Computed values

BaMg2PAs (space group P3m1) by PET-MAD-S 1.6 (machine-learned potential) → formation energy -1.15 eV per atom
rhombohedral YAgSeTe (space group R-3m, #166) by PET-OMat-S (machine-learned potential) → bulk modulus 51 GPa
CaCu2As2 (space group I4/mmm) by HSE06 hybrid DFT → calculated band gap 0.00 eV
cubic CaLuZn4 (space group F-43m, #216) by DFT-LDA → density of states within about 0.2 eV of the Fermi level 0.405 states/eV per atom
orthorhombic ordered Cs0.5Rb0.5LiZnO2 (space group C222, #21) by r2SCAN meta-GGA (remark: without LO-TO splitting) → highest zone-center phonon 562 cm⁻¹
cubic perovskite CsMgCl3 (space group Pm-3m) by DFT (PBEsol) → volume 25.4 Å³ per atom
Ru4NiRh3P4 (space group P-43m) by r2SCAN meta-GGA → density 9.063 g/cm³, mean distance to the nearest neighbour 2.367 Å, lattice constant a 5.475 Å, mean distance from the Rh site to its 4 nearest neighbours 2.374 Å
orthorhombic V3B4 (space group Immm, #71), keeping the Mo3B4 lattice by DFT (PBEsol) → density of states within about 0.2 eV of the Fermi level 0.488 states/eV per atom
cubic BeZn3S4 (space group P-43m, #215) by DFT (PBEsol) → formation energy -0.88 eV per atom
trigonal Nb3TiC2Sn2 (space group P3m1, #156) by r2SCAN meta-GGA → volume 15.7 Å³ per atom
Cd4ZnSeTe4 (space group R3m) by DFT-LDA → calculated band gap 0.18 eV
cubic ZrS2 (space group Fd-3m, #227) by PET-OMAD-S (machine-learned potential) → Poisson's ratio (Hill average) 0.234, longitudinal speed of sound in a polycrystal 4.583 km/s, transverse speed of sound in a polycrystal 2.701 km/s, elastic Debye temperature 315.3 K
monoclinic YSc2In3Se6 (space group C2/m, #12) by HSE06 hybrid DFT → calculated smallest direct gap 1.337 eV
trigonal Mg6Ir2Au (space group P-3m1, #164) by PET-OMAD-S (machine-learned potential) → shear modulus (Hill average) 27.56 GPa, Young's modulus (Hill average) 74.27 GPa, elastic constant C11 161.1 GPa, elastic constant C12 70.51 GPa, elastic constant C13 34.74 GPa, elastic constant C33 137.2 GPa
Ti4Fe (space group I4/m), -0.8% biaxial strain in the (001) plane by DFT (PBEsol) → volume 14.7 Å³ per atom
tetragonal RbCsTe (space group P4/nmm, #129) by SevenNet-0 (machine-learned potential) → lowest optical phonon at the zone centre (negative if imaginary) 26.36 cm⁻¹